Bi1 In2 Sb1 Te6, two-dimensional (2D) nanosheet, -1% uniaxial strain along a shortest lattice vector by SCAN => electron affinity 5.1 eV
Ga1 S1 Sb1 Te2, two-dimensional (2D) nanosheet by DFT-PBE (remark: doubtful) => electron affinity 5.5 eV